Computed values

pristine RuAl (110) facet, C atom (bonded to 2 O and C, and to Ru of the surface) of intact adsorbed CF3COOH, coverage = 1.00/nm2 by r2SCAN ΔSCF on r2SCAN+rVV10 geometries (remark: its lab check passed, but had no case like this) → core-level C 1s binding energy (from the Fermi level, calibrated to one measured line) 286.96 eV
one Zn atom on free-standing graphene with a four-atom hole (one C and its three neighbours) whose 6 rim atoms each carry one H by RPBE on r2SCAN+rVV10 geometries (remark: the same calculation in r2SCAN+rVV10 missed its lab check) → binding energy (at its deepest site, against the free atom, positive if bound) -0.11 eV, energy relative to the free atom (at the transition state for passing through) 1.77 eV, energy relative to an adatom on the pristine sheet (at its deepest site) 0.01 eV, energy relative to an adatom on the pristine sheet (at the transition state for passing through) 1.67 eV
amorphous SiO2 with one OH group per six Si atoms (Si36O75H6 model), one CH4 molecule, in the ring of 10 Si and 10 O forming one cell's limiting constriction, whose centre lies 2.37 Å from the nearest atom of the undistorted network, shortest contact 2.02 Å for H···O by r2SCAN+rVV10 (remark: not checked against measurements; the glass is a bond-switching model) → barrier to permeation (highest point of the easiest path through the glass, relative to the free gas) 0.76 eV, barrier to diffusion (highest point of the easiest path through the glass, relative to the lowest site) 1.11 eV, zero-point correction to the barrier to permeation 0.11 eV
gaseous HfO2⁺, doublet, cation of: hafnium dioxide by ωB97X-D3(BJ) → harmonic wavenumber (mode 1 of 3 in ascending order) 196 cm-1, harmonic wavenumber (mode 2 of 3 in ascending order) 606 cm-1, harmonic wavenumber (mode 3 of 3 in ascending order) 1000 cm-1
cubic AsB (F-43m, no. 216), Be-on-B substitution (BeB), q = -1, n_def = 1 × 10²⁰ cm⁻³, no scattering by free carriers by r2SCAN + T-matrix and Boltzmann transport (remark: this method missed its lab check on dopants that give free carriers) → lattice thermal conductivity at 300 K (with only the defect's mass change) 1440 W/(m K), lattice thermal conductivity at 300 K (with only the defect's force-constant change) 303 W/(m K)
bare amorphous InGaZnO4, surface Ga atom (bonded to 3 O, and to C of the adsorbate; 2.4 Å below the adsorbate-free surface's top heavy atom) beside reacted GaEt3 (split into C4H10Ga (on O) and C2H5 (on Ga)), coverage 0.86 per nm² by PBEsol ΔSCF on r2SCAN+rVV10 geometries (remark: its lab check passed, but had no case like this; one small patch, and a learned potential made the glass; its calibration, in a metal, may not carry over; other products may be lower) → core-level Ga 2p3/2 binding energy (from the vacuum level of the adsorbate-free surface, calibrated to one measured line) 1122.54 eV
Rh (Fm-3m, no. 225), Rh interstitial at the 60° 1/2⟨110⟩ dislocation, 1/2⟨110⟩(111) slip system, dislocation line along ⟨110⟩, one defect every 8.0 Å along the dislocation by r2SCAN on PBEsol geometries (remark: this method missed its lab check in other metals; may not be converged with the cell's size) → binding energy to the dislocation (positive if they attract) 4.31 eV
monoclinic HfO2 (P21/c, no. 14), Y-on-Hf substitution (YHf), charge +1, spin 1, about C1 symmetry, nucleus: O with 3 Hf at 2.09 to 2.25 Å and 1 O at 2.38 Å, 3.87 Å from the atom with the most spin by r2SCAN on HSE06 geometries (remark: a lower, rearranged state exists; in a test radical the isotropic part was over 25% off the all-electron value) → isotropic ¹⁷O hyperfine coupling a -33.1 MHz, axial ¹⁷O hyperfine coupling b (A∥ = a + 2b) -33.8 MHz
Cl-covered Si(110) surface, band of the Si-Cl stretch of Cl bonded to Si (one mode per cell) at the reacting site before the step H(g) + Cl* → HCl(g) (at a surface Si atom), 1.3 nm² surface cell by DFT (PBEsol) (remark: not checked against measurements) → infrared intensity (per cell, field normal to the surface) 6.0 km/mol
bare Ru(0001) slab, (cyclopentadienyl)tris(dimethylamido)hafnium adsorbed on a full inhibitor layer of (dimethylamino)trimethylsilane (bound by SiMe3(NMe2) → SiC5H14N* + ½ H2; 1.9 per nm²), less one molecule per cell,, 1.57 nm² periodic slab, gas held at 10 Pa by transition-state theory on r2SCAN+rVV10 (remark: not checked against measurements; with estimated vibrations) → log10 of the equilibrium fractional coverage by the intact molecule, ignoring reactions (250 °C) 0.0
an isolated pair of neutral N and Kr atoms, lowest electronic state found, relative to the separate atoms by scalar-relativistic LDA (remark: not checked against measurements) → interaction energy (1.5 Å apart) 3.891 eV, interaction energy (1.6 Å apart) 2.717 eV, interaction energy (1.8 Å apart) 1.753 eV, interaction energy (2 Å apart) 1.335 eV, interaction energy (2.2 Å apart) 0.573 eV, interaction energy (2.4 Å apart) 0.194 eV
SiH2Cl2 adsorbed on Ti5Si3(0001) exposing both Si and Ti atoms by optB88-vdW//rev-vdW-DF2 (remark: the same calculation in rev-vdW-DF2 missed its lab check; the program warned about an electronic state; some starts fell apart, so it may be short-lived) → adsorption energy (negative if bound) -2.60 eV, formation energy (against HCl(g), SiH4(g) and H2(g)) -4.25 eV
α-quartz SiO2 (P3221), Al on Si's site next to As on Si's site, charge 0, C1 symmetry by PBEsol at r2SCAN's lattice → mean distance from Al to 3 O neighbours (for the defect's Al) 1.724 Å
aqueous conversion of [Zn(C3H4N2)(H2O)5]²⁺ (octahedral, singlet, ligand bound by 1 ring N, protonated at ring N) to [Zn(C3H4N2)(H2O)4]²⁺ (trigonal bipyramidal, singlet, ligand bound by 1 ring N, protonated at ring N), balanced by liquid water; ligand, in any protonation state: pyrazole by r2SCAN-D4/SMD//B3LYP-D4 with no outer waters (remark: not checked against measurements) → standard Gibbs energy change at 25 °C 13.2 kJ/mol
the gas-phase dissociative electron attachment e⁻ + AsH2(NCO) → AsH2 + NCO⁻ by ωB97M-V//ωB97X-D3(BJ) (remark: not checked against measurements) → thermochemical threshold energy at 0 K -0.34 eV
[WO2(C2H4O2)2(OH)2] dissolved in water, distorted octahedral, singlet, ligand bound by 2 carboxyl O, protonated at carboxyl O ×2; ligand, in any protonation state: acetate by ωB97M-V/SMD//B3LYP-D4 with no outer waters → HOMO energy -10.886 eV, LUMO energy (may be a diffuse state) 0.583 eV, continuum solvation energy -98.5 kJ/mol, dipole moment 11.19 D
HfO4Zr (Pc, no. 7), vacancy–vacancy defect pair (VO–VZr), polar orthorhombic phase, Hf and Zr in alternate (001) planes, charge -1, spin 1/2, on the O site with 1 Hf and 2 Zr at a mean 2.11 Å, about C1 symmetry, nucleus: O with 2 Hf at 2.09 Å, 1 O at 2.21 Å and 1 Zr at 2.73 Å, with the most spin by HSE06 hybrid DFT (remark: this charge is never the stable one) → isotropic ¹⁷O hyperfine coupling a -44.3 MHz, axial ¹⁷O hyperfine coupling b (A∥ = a + 2b) -110 MHz, quadrupole coupling eQVzz/h of ¹⁷O -11.4 MHz, field-gradient asymmetry η 0.24, net spin on the atom (in its Voronoi cell) 0.705 electrons, net s spin on the atom (in its PAW sphere) 0.011 electrons
initially clean TiN(100) after adsorption of 8.4 O atoms per nm², 0.71 nm² supercell by r2SCAN+rVV10 (remark: a rebuilt layer, which a real surface needn't reach; the slab may be too thin) → mean Bader charge before the modification (surface Ti bonded to 2 O of the added atoms) 1.84 e, mean Bader charge after the modification (surface Ti bonded to 2 O of the added atoms) 2.17 e, mean length of the intact back bonds to N before the modification (surface Ti bonded to 2 O of the added atoms) 2.118 Å, mean length of the intact back bonds to N after the modification (surface Ti bonded to 2 O of the added atoms) 1.936 Å
cleavage of the Si-N bond in Si(NH2)3-NHSiH3 (Si3N4 cluster model) by aqueous F⁻ in the presence of NH4⁺, associative route in 1 M pre-associated etchant with 3 extra explicit solvent waters by PBE0-D3(BJ)/SMD//B3LYP-D4 (remark: this method missed its lab check; probably overstates the barrier, as another protonated group would leave first; ωB97M-V's Si-N barriers are far below those from measured etch rates) → Gibbs energy barrier at 25 °C (largest rise from the reactants or any minimum reached first, even off the path) 51.6 kJ/mol, log10 of the Eyring rate per bond in s⁻¹ (25 °C, 1 mol/L of preassociated etchant) 3.7
C11b WSi2 (301)[010] symmetric tilt grain boundary by DFT (PBEsol) (remark: not checked against measurements) → work of separation 4.03 J/m²
β-Si3N4(0001) terminated with 6.0 OH nm⁻² and 6.0 NH nm⁻², ordered monolayer of the silanetriol C11H26O4Si (O-H* + R-Si(OH)3 → O-Si(OH)2R* + H2O, R = 11-hydroxyundecyl), grafting density 2 molecules/nm², 1 per simulation cell by rev-vdW-DF2 (remark: this kind of calculation missed its lab check; such changes were mostly too negative; the silanes aren't cross-linked) → change in work function on coating (the step in the vacuum level, with no band bending) -0.80 eV
NZr (Fm-3m, no. 225), shear plane (001), shear direction [110], remaining stresses zero by DFT (PBEsol) (remark: the same calculation in r2SCAN missed its lab check) → ideal shear strength (first peak of the true stress) 30.1 GPa
unsupported (110) nanosheet comprising 6 cationic layers of t-ZrO2 (P42/nmc), ε_∥ = -3% (biaxial), both faces clean, (hkl) in the 3.6 × 3.6 × 5.2 Å setting by LDA on r2SCAN+rVV10 geometries (remark: not checked against measurements) → energy of the equally strained crystal that it was cut from relative to the bulk monoclinic (P21/c) phase without strain 69.0 meV per cation
Al vacancy on Al-terminated D023 Al3Zr(110), lowest-energy termination, no surface reconstruction by r2SCAN + transition-state theory with r2SCAN vibrations (remark: this method missed its lab check on pure metals' adatoms) → log10 of the defect's own diffusion coefficient in cm²/s at 300 °C (across [-110]) -12.8, log10 of the surface mass-transport diffusivity δD in cm³/s at 100 °C (across [-110], stoichiometric crystal) -36.1, log10 of the surface mass-transport diffusivity δD in cm³/s at 300 °C (across [-110], stoichiometric crystal) -26.7, log10 of the surface mass-transport diffusivity δD in cm³/s at 400 °C (across [-110], stoichiometric crystal) -24.1